Calculated properties

We ran r2SCAN molecular dynamics on one impact of a neutral 8 eV He atom on W(100) without adsorbates (incident along the normal, on a line that passes 1.81 Å from W at the top and 1.89 Å from W at the top, slab at 0 K, depths below the host's highest atom, negative above it) (remark: one trajectory, not a mean) and found that its projectile depth at 0.7 fs is -3.02 Å, its projectile depth at 4 fs is -2.37 Å, its projectile depth at 7.4 fs is -1.72 Å, its projectile depth at 10.8 fs is -1.07 Å, its projectile depth at 14.6 fs is -0.43 Å and its projectile depth at 19.1 fs is 0.20 Å.